Calculated properties

Calculations on a monoclinic InAl3As3Sb(010) slab [Cm, No. 8] (10.4 Å film) with r2SCAN yield an electron affinity of 4.25 eV. With HISS, we obtain for a tetragonal Ba2InO3Cl(100) slab [P4/nmm, No. 129] (6.3 Å film) an electron affinity of 2.15 eV. With HSE06, we obtain for the (100) surface of AlB5N6 [C2] (11.9 Å film) an electron affinity of 4.26 eV. Calculations on an orthorhombic InGaSSe(100) slab [Pmn21, No. 31] (5.8 Å film) with PBEsol yield an electron affinity of 4.81 eV. With rVV10, we obtain for a monoclinic InGaS2(010) slab [P21/m, No. 11] (11.0 Å film) an electron affinity of 3.81 eV. With PBEsol, we obtain for the neutral O vacancy (VO) (next to 1 Cr and 2 Pd) in a sheet of CrPd2O6 (27-atom cell) (remark: doubtful: the run may have ended in a false, metastable or unconverged electronic or spin state) an electron affinity of 6.83 eV. With vdW-DF-cx, we obtain for the (100) surface of K2HgSnSe4 [I-42m] (12.0 Å film) an electron affinity of 3.96 eV. With LDA, we obtain for the (11-20) surface of YZnAsO [R-3m] (5.9 Å film) an electron affinity of 3.28 eV.